Calculated properties

BaOs₂As₂ (#139); DFT-LDA; crystallographic density Dx: 10.83 g/cm³; total DOS at the Fermi energy: 0.44 per eV per atom
InGeSbO₆ (#149); r²SCAN; crystallographic density Dx: 6.60 g/cm³; signed distance to the hull of all other phases (positive above): 14 meV atom⁻¹; cohesive energy of the solid: 4.62 eV/atom
YBe₂Al₂ (#74); r²SCAN; crystallographic density Dx: 3.41 g/cm³; signed distance to the hull of all other phases (positive above): 161 meV atom⁻¹; cohesive energy of the solid: 4.01 eV/atom; total DOS at the Fermi energy: 0.35 per eV per atom
K2LiPb6 (P-3m1); r²SCAN; crystallographic density Dx: 7.52 g/cm³; signed distance to the hull of all other phases (positive above): 21 meV atom⁻¹; cohesive energy of the solid: 2.49 eV/atom; total DOS at the Fermi energy: 0.20 per eV per atom
ordered In₀.₂₅Al₀.₇₅Sb (#121); r2SCAN+rVV10; crystallographic density Dx: 4.66 g/cm³; signed distance to the hull of all other phases (positive above): 2 meV atom⁻¹; cohesive energy of the solid: 3.36 eV/atom
Na₈HfMo₆O₂₄ (#14); r²SCAN; crystallographic density Dx: 3.81 g/cm³; signed distance to the hull of all other phases (positive above): 19 meV atom⁻¹; cohesive energy of the solid: 5.32 eV/atom
HgUO3 (Pm-3m); r2SCAN+D4; crystallographic density Dx: 10.46 g/cm³; signed distance to the hull of all other phases (positive above): 169 meV atom⁻¹; total DOS at the Fermi energy: 0.68 per eV per atom
potassium disilicate (#155); r²SCAN; crystallographic density Dx: 2.39 g/cm³; signed distance to the hull of all other phases (positive above): -17 meV atom⁻¹; cohesive energy of the solid: 5.54 eV/atom [experiment: K2Si2O5 (orthorhombic): density = 2.46 g/cm³]